DFT results

DFT-PBEsol gives Al solute at the Σ5(210)[001] STGB in fcc Ir (solute concentration at the boundary of 1 atom/0.83 nm²) (remark: the same calculation in r2SCAN missed its lab check) a ΔE<sub>seg</sub> for the most stable segregation site, bulk Ir substitutional reference (negative = attractive) of -0.46 eV.